With r2SCAN, we obtain for Cu3PtO6 in Cmmm a net magnetic moment μ of 0.0 μ_B/atom.
Calculations on the (031) surface of Zr2Ta3Ge4 in Pnma with r2SCAN yield a specific surface energy of 1.9 J/m^2.
With r²SCANh, we obtain for Li2MnN2 in Ibam a volume of 10 Å³/atom.
With r²SCANh, we obtain for ordered Mg0.25Zn0.75Te0.0625Se0.9375 in Cm a net magnetic moment μ of 0.0 μ_B/atom.
Calculations on CaGa2Se4 (calcium selenogallate) in Fddd with HSE06 yield a net magnetic moment μ of 0.0 μ_B/atom.
With r²SCAN+rVV10, we obtain for Zn2Rh3Ti in P-3m1 a calculated energy gap of 0.0 eV.
Calculations on Mg2GeO4 (magnesium orthogermanate) in Pnma with HSE06 yield a net magnetic moment μ of 0.0 μ_B/atom.
Calculations on the (100) surface of LaMg2Ni in Cmcm (no spin) with r2SCAN yield a specific surface energy of 1.0 J/m^2.
With DD-r²SCANH with spin-orbit coupling, we obtain for ordered ZnTe0.2Se0.8 in I-4 a smallest vertical gap relative to the band gap E_g, both from DD-r2SCANH of 0.00 eV.
Calculations on Sr2Zn3O5 in Immm with HSEsol yield a calculated energy gap of 2.0 eV.
Calculations on Ho3Tl in Pm-3m with r2SCAN yield a K_0 of 53 GPa.
With r²SCANh, we obtain for VSc17Cu18O36 in P-3m1 an E_f of -2.6 eV per atom.
Calculations on the (100) facet of Nb3Ta2O12 in Pbcn with r2SCAN yield a vacuum work function of 4.6 eV.
Calculations on the (201) facet of Co3B (tricobalt boride) in Pnma with r2SCAN yield a vacuum work function of 4.7 eV.
Calculations on Tl4Nb4O13 in F-43m with r2SCAN yield a volume of 14 Å³/atom.
With r2SCAN, we obtain for double perovskite OsNiLa2O6 a shear modulus of 57 GPa and a Young's modulus of elasticity of 154 GPa.
With G0W0 with spin-orbit coupling, we obtain for Ga3In28AsO48 in P-1 a calculated energy gap of 1.4 eV.
Calculations on GaCo3Fe2 in P-3m1 with r²SCAN, from the Fermi surface yield a mean free-carrier plasma frequency ω_pl of 5.38 eV.
Calculations on the Mg_i defect in InZnAgSe3 in Cm with the study of a defect (r²SCAN+rVV10, against HSE06's band edges) yield a defect formation energy at mid-gap under the most favorable growth conditions of 1.89 eV and an interstitial formation energy at mid-gap (elemental reference) of -0.57 eV.
With r²SCANh, we obtain for In8GeSi7O28 in Cm a calculated energy gap of 4.5 eV.
Calculations on Ga3Ru4V in I4/mmm with r2SCAN yield a shear modulus of 111 GPa and a Young's modulus of elasticity of 290 GPa.
Calculations on the (110) facet of Li3KSiO4 in I4/m with r2SCAN yield a specific surface energy of 0.7 J/m^2.
Calculations on Zn7Fe in Pm-3 with r2SCAN yield a volume of 14 Å³/atom.
With r²SCAN+U, we obtain for Sn3Mn2O8 in P6_3mc a K_0 of 129 GPa.